First-principles data

| compound | space group | theory | result |
|---|---|---|---|
| Ga$_3$Sc$_2$Zr | Cmmm | r2SCAN meta-GGA | mean atoms-in-molecules (AIM) basin volume for Sc 12.3 Å3; mean atoms-in-molecules (AIM) basin volume for Zr 17.2 Å3; mean atoms-in-molecules (AIM) basin volume for Ga 23.5 Å3 |
| Zr2Ti5Co2Rh | P4/mbm | r2SCAN meta-GGA | abs. cross section per particle volume (small sphere in water, 400–700 nm) 12 μm²/μm³; abs. cross section per particle volume (small sphere in water, 700–1350 nm) 4.1 μm²/μm³ |
| Ge$_2$SnTe$_3$ | Immm | r²SCAN+rVV10 | crystal density 6.38 g cm⁻³ |
| Fe$_2$NbTi | P4/mmm | r2SCAN meta-GGA | mean atoms-in-molecules (AIM) basin volume for Ti 10.2 Å3; mean atoms-in-molecules (AIM) basin volume for Nb 14.7 Å3; mean atoms-in-molecules (AIM) basin volume for Fe 15.7 Å3 |
| NaWSbO6 | Imma | r2SCAN meta-GGA | d$_{NN}$(W–O) 1.90 Å; d$_{NN}$(Sb–O) 1.97 Å; d$_{NN}$(Na–O) 2.53 Å |
| La8Ir3PTe4 | R-3m | r²SCAN+rVV10 | D(E$_F$) with spin-orbit interaction 0.64 per eV per atom |
| Au$_4$Ga$_2$Zr | R-3m | r2SCAN meta-GGA | Zr 4d partial density of states at the Fermi level per eV per Zr atom 1.40; Au 5d partial density of states at the Fermi level per eV per Au atom 0.14; Ga 4s partial density of states at the Fermi level per eV per Ga atom 0.048; Ga 4p partial density of states at the Fermi level per eV per Ga atom 0.49 |
| Au$_2$GaInY | P4/nmm | r2SCAN meta-GGA | zz component of the Ga electric-field-gradient tensor in its principal axis system -1.29 ×10²¹ V/m²; asymmetry parameter η of the Ga EFG tensor 0.00; magnitude of the Ga quadrupole coupling constant 5.32 MHz; highest Ga NQR frequency 2.66 MHz |